Simulation summary

We ran optPBE-vdW on Ca2MgAsSb in Cmc21, No. 36 and found that its atomic volume is 28.3 Å³/atom.

We ran GGA-PBEsol on CsRb2MgCl5 in Immm, No. 71 (in the unit cell of CsRb2MgBr5) and found that its orientationally averaged electronic relative permittivity ε_r,∞ is 2.408 and its n_∞ (orientational average) is 1.552.